r2SCAN+rVV10 run on coherent rutile TiO2/SnO2 multilayer with periodic (001) stacking, alternating 3 and 3 cation planes, zero stress (remark: not checked against measurements) finished: energy relative to 0.5 rutile TiO2 + 0.5 rutile SnO2 = 77.7 meV per formula unit